Computed values

crystal; symmetry; system; theory; remark; result
Ge3SiC4; Cm; P substituting for C (site 3 of 3), 1 in 16; r2SCAN; -; substitution energy 0.12 eV
As3Ga2In8PSb6; Pm; -; PET-MAD-S 1.6 (machine-learned potential); -; "polycrystalline longitudinal sound velocity 3.798 km s⁻¹; aggregate shear-wave velocity VS 2.049 km s⁻¹; Debye temperature (elastic) 217.2 K"
Ca4Ag2CN; Amm2; -; PET-MAD-S 1.6 (machine-learned potential); -; "G_VRH 23.82 GPa; E_VRH 61.25 GPa; highest phonon frequency at q = 0 for the cell used in the calculation 453.5 cm^-1; mixing enthalpy with respect to Cmcm Ca2AgN and Cmcm Ca2AgC 1.762 meV/atom; Poisson's ratio (Voigt–Reuss–Hill average) 0.286; polycrystalline longitudinal sound velocity 4.486 km s⁻¹"
MgLaCoAl2; P4/mmm; neutral Al vacancy, 30-atom cell, from the pure elements; PET-MAD-S 1.6 (machine-learned potential); -; E_f 2.22 eV
La5Si2Sb; Fmmm; Ge substituting for Si, 1 in 8; PBEsol; -; "unit-cell edge length a 11.35 Å; lattice constant b 11.36 Å; c-axis length 14.07 Å; mean distance between the dopant and the closest atom 2.761 Å; relative change in volume per atom 0.171 %"
Ba2MnO4; I4/mmm; -; PBEsol+DMFT; not the ground state; calculated band gap 1.05 eV
strontium nickelate; Pnma; (001) slab, 10.7 Å thick; PBEsol; -; work function Φ 5.86 eV
CaF6InV; P312; neutral calcium interstitial (Ca(i)), 27-site supercell; PBEsol; -; "total spin magnetic moment of the cell 8 μ_B; maximum site-projected spin moment 2.178 μ_B"